DFT (r2SCAN) run on Sc4Pd2NiZn in R-3m, neutral Sc-on-Zn antisite, 32-atom cell finished: average outward movement of the atoms coordinating the defect site = 0.007 angstrom, maximum host-atom displacement Δr_max = 0.121 angstrom
DFT (r2SCAN) run on Nb4MoCN4 in P3m1, neutral niobium monovacancy (site 4 of 4), 40-atom supercell finished: average outward movement of the atoms coordinating the defect site = 0.074 angstrom, maximum host-atom displacement Δr_max = 0.155 angstrom
DFT (r2SCAN) run on NaICl2 in R-3m, neutral Cl vacancy, 28-atom cell finished: average outward movement of the atoms coordinating the defect site = -0.530 angstrom, maximum host-atom displacement Δr_max = 1.877 angstrom
DFT (r2SCAN) run on Zr2Co3Si5 in C2/c, neutral silicon-on-cobalt antisite defect (5-fold site), 40-atom supercell finished: average outward movement of the atoms coordinating the defect site = 0.152 angstrom, maximum host-atom displacement Δr_max = 0.219 angstrom
DFT (r2SCAN) run on Fe5Co3B8 in Pm, neutral cobalt monovacancy (site 2 of 3), 32-atom supercell finished: average outward movement of the atoms coordinating the defect site = -0.031 angstrom, maximum host-atom displacement Δr_max = 0.072 angstrom
DFT (r2SCAN) run on ScInGa2N4 in C2/m, neutral gallium-on-scandium antisite defect, 32-atom supercell finished: average outward movement of the atoms coordinating the defect site = -0.070 angstrom, maximum host-atom displacement Δr_max = 0.085 angstrom
DFT (r2SCAN) run on MgZnTe2 in Pnma, neutral tellurium monovacancy (next to 1 Mg and 3 Zn), 32-atom supercell finished: average outward movement of the atoms coordinating the defect site = -0.172 angstrom, maximum host-atom displacement Δr_max = 1.411 angstrom
hybrid DFT (HSE06) run on SrMgS2O8 in R-3, neutral O vacancy (4-fold site), 48-atom cell finished: average outward movement of the atoms coordinating the defect site = -0.089 angstrom, maximum host-atom displacement Δr_max = 0.369 angstrom